DFT results

Within DFT (r2SCAN), LaCu2Au4 [Pc] is found to have a formation energy of -0.46 eV per atom.